Simulation summary

Calculations on NbCoPb (No. 216) with HISS yield a Poisson's ratio (Hill average) of 0.308, a longitudinal speed of sound in a polycrystal of 4.974 km/s, a transverse speed of sound in a polycrystal of 2.620 km/s and an elastic Debye temperature of 335.5 K.

With r2SCAN, we obtain for ScNi4Au (F-43m) a Poisson's ratio (Hill average) of 0.293, a longitudinal speed of sound in a polycrystal of 5.401 km/s, a transverse speed of sound in a polycrystal of 2.924 km/s and an elastic Debye temperature of 414.9 K.

With SevenNet-0 (machine-learned potential), we obtain for Sc6Al2O (No. 225) a Poisson's ratio (Hill average) of 0.337, a longitudinal speed of sound in a polycrystal of 6.657 km/s, a transverse speed of sound in a polycrystal of 3.304 km/s and an elastic Debye temperature of 416.5 K.

With PBEsol, we obtain for Nb3CoC4 (No. 221) a Poisson's ratio (Hill average) of 0.257, a longitudinal speed of sound in a polycrystal of 8.483 km/s, a transverse speed of sound in a polycrystal of 4.851 km/s and an elastic Debye temperature of 733.1 K.

Calculations on K2NaGaH6 (Fm-3m) with PET-OMAD-S (machine-learned potential) yield a Poisson's ratio (Hill average) of 0.183, a longitudinal speed of sound in a polycrystal of 4.788 km/s, a transverse speed of sound in a polycrystal of 2.983 km/s and an elastic Debye temperature of 416.7 K.

With LDA, we obtain for NbW2Mo (No. 225) a Poisson's ratio (Hill average) of 0.315.

Calculations on CsRbMgI4 (No. 107) with HSE06 (remark: doubtful: two programs disagree under PBEsol) yield a Poisson's ratio (Hill average) of 0.309, a transverse speed of sound in a polycrystal of 1.163 km/s and an elastic Debye temperature of 108.3 K.

Calculations on BaAgSn (No. 198) with PBEsol yield a Poisson's ratio (Hill average) of 0.392, a longitudinal speed of sound in a polycrystal of 2.936 km/s, a transverse speed of sound in a polycrystal of 1.239 km/s and an elastic Debye temperature of 131.6 K.

With PBEsol, we obtain for SrSiS3 (No. 221) a Poisson's ratio (Hill average) of 0.263, a longitudinal speed of sound in a polycrystal of 6.164 km/s, a transverse speed of sound in a polycrystal of 3.498 km/s and an elastic Debye temperature of 428.6 K.

Calculations on TaNb4Fe (No. 12) with r2SCAN yield a Poisson's ratio (Hill average) of 0.380, a longitudinal speed of sound in a polycrystal of 4.811 km/s, a transverse speed of sound in a polycrystal of 2.114 km/s and an elastic Debye temperature of 276.5 K.

With PBEsol, we obtain for Sc2Ir6B (No. 225) a Poisson's ratio (Hill average) of 0.273, a longitudinal speed of sound in a polycrystal of 5.341 km/s, a transverse speed of sound in a polycrystal of 2.985 km/s and an elastic Debye temperature of 409.8 K.

Calculations on ZrPtPd4 (No. 216) with r2SCAN yield a Poisson's ratio (Hill average) of 0.335, a longitudinal speed of sound in a polycrystal of 4.871 km/s, a transverse speed of sound in a polycrystal of 2.425 km/s and an elastic Debye temperature of 320.4 K.

Calculations on Ir6Al2B (No. 225) with PBEsol yield a Poisson's ratio (Hill average) of 0.299, a longitudinal speed of sound in a polycrystal of 5.329 km/s, a transverse speed of sound in a polycrystal of 2.854 km/s and an elastic Debye temperature of 399.3 K.

Calculations on Ag2AlGaS4 (I-4) with r2SCAN (remark: doubtful) yield a Poisson's ratio (Hill average) of 0.366, a transverse speed of sound in a polycrystal of 2.189 km/s and an elastic Debye temperature of 264.9 K.

With SevenNet-0 (machine-learned potential), we obtain for Cd3SbBr3 (No. 221) a Poisson's ratio (Hill average) of 0.334, a longitudinal speed of sound in a polycrystal of 3.405 km/s, a transverse speed of sound in a polycrystal of 1.701 km/s and an elastic Debye temperature of 183.4 K.

With r2SCAN, we obtain for RuCu3Ni5 (No. 44) a Poisson's ratio (Hill average) of 0.327, a longitudinal speed of sound in a polycrystal of 5.646 km/s, a transverse speed of sound in a polycrystal of 2.861 km/s and an elastic Debye temperature of 425.8 K.

Calculations on MgCu4Bi (No. 216) with HSE06 yield a Poisson's ratio (Hill average) of 0.338.

With PBEsol, we obtain for Li2ZnSi (F-43m) a Poisson's ratio (Hill average) of 0.156, a longitudinal speed of sound in a polycrystal of 6.350 km/s, a transverse speed of sound in a polycrystal of 4.053 km/s and an elastic Debye temperature of 559.2 K.

With PBEsol, we obtain for Pd2AgSn (No. 225) a Poisson's ratio (Hill average) of 0.426.

With PBEsol, we obtain for PdNi4S8 (No. 216) a Poisson's ratio (Hill average) of 0.369, a longitudinal speed of sound in a polycrystal of 5.026 km/s, a transverse speed of sound in a polycrystal of 2.290 km/s and an elastic Debye temperature of 303.6 K.

With r2SCAN, we obtain for Co3PtAl4 (No. 229) a Poisson's ratio (Hill average) of 0.263, a longitudinal speed of sound in a polycrystal of 6.240 km/s, a transverse speed of sound in a polycrystal of 3.540 km/s and an elastic Debye temperature of 508.0 K.

With HSE06, we obtain for Y6In2NO (No. 225) a Poisson's ratio (Hill average) of 0.209.

Calculations on Cr2Pd2AgAu3 (Fmmm) with r2SCAN yield a Poisson's ratio (Hill average) of 0.352, a longitudinal speed of sound in a polycrystal of 3.950 km/s, a transverse speed of sound in a polycrystal of 1.890 km/s and an elastic Debye temperature of 250.2 K.

Calculations on Ba2UCoO6 (No. 225) with PBEsol yield a Poisson's ratio (Hill average) of 0.323, a longitudinal speed of sound in a polycrystal of 5.052 km/s, a transverse speed of sound in a polycrystal of 2.582 km/s and an elastic Debye temperature of 356.2 K.

With r2SCAN, we obtain for rock-salt MgSe (Fm-3m) a Poisson's ratio (Hill average) of 0.215, a longitudinal speed of sound in a polycrystal of 5.538 km/s, a transverse speed of sound in a polycrystal of 3.336 km/s and an elastic Debye temperature of 401.4 K.

With r2SCAN, we obtain for RuCu6Ni2 (No. 71) a Poisson's ratio (Hill average) of 0.349, a longitudinal speed of sound in a polycrystal of 5.258 km/s, a transverse speed of sound in a polycrystal of 2.529 km/s and an elastic Debye temperature of 374.1 K.

Calculations on SbTeSe (No. 2) with PBEsol yield a Poisson's ratio (Hill average) of 0.284, a longitudinal speed of sound in a polycrystal of 2.470 km/s, a transverse speed of sound in a polycrystal of 1.356 km/s and an elastic Debye temperature of 146.9 K.

Calculations on CsBaIrH6 (F-43m) with vdW-DF yield a Poisson's ratio (Hill average) of 0.350, a longitudinal speed of sound in a polycrystal of 2.847 km/s, a transverse speed of sound in a polycrystal of 1.369 km/s and an elastic Debye temperature of 177.7 K.

With PBEsol, we obtain for LaCoRhPt3 (No. 74) (remark: not the ground state) a Poisson's ratio (Hill average) of 0.317, a longitudinal speed of sound in a polycrystal of 4.452 km/s, a transverse speed of sound in a polycrystal of 2.305 km/s and an elastic Debye temperature of 298.0 K.

Calculations on La3SmN4 (No. 221) with HSE06 yield a Poisson's ratio (Hill average) of 0.223, a longitudinal speed of sound in a polycrystal of 5.441 km/s, a transverse speed of sound in a polycrystal of 3.248 km/s and an elastic Debye temperature of 408.8 K.

With vdW-DF-cx, we obtain for Sr3AlO (No. 221) a Poisson's ratio (Hill average) of 0.249, a longitudinal speed of sound in a polycrystal of 4.530 km/s, a transverse speed of sound in a polycrystal of 2.618 km/s and an elastic Debye temperature of 288.5 K.

With vdW-DF2, we obtain for MgYIr4 (No. 216) a Poisson's ratio (Hill average) of 0.405.